Nb-substituted Ru(0001) (one host atom replaced in the top layer) was studied in rev-vdW-DF2, where its Nb height above the topmost atoms of the clean surface equals 0.13 Å, its off-centre displacement of the niobium atom equals 0.13 Å, its distance from the niobium atom to its nearest ruthenium neighbor equals 2.67 Å, its Nb Bader charge equals 1.05 e and its maximum host-atom displacement equals 0.04 Å.

Nb in place of one Ni atom 0.2 Å below the Al/Ni-terminated NiAl(110) surface was studied in rev-vdW-DF2, where its Nb height above the topmost atoms of the clean surface equals 0.23 Å, its off-centre displacement of the niobium atom equals 0.43 Å, its distance from the niobium atom to its nearest aluminum neighbor equals 2.63 Å, its distance from the niobium atom to its nearest nickel neighbor equals 2.90 Å, its Nb Bader charge equals -0.41 e and its maximum host-atom displacement equals 0.16 Å.